DFT results

When Ta2HfSi6 [C222] is calculated with PBE, the formation energy is -0.49 eV/atom.